DFT results

According to AM05, Ti3RuZnCd (space group I4/mmm, no. 139) (remark: doubtful: it includes the strain energy of another functional's geometry) has an alloy formation enthalpy from the P4/mmm parent compounds Ti3RuZn2 and Ti3RuCd2 of 31.03 meV/atom.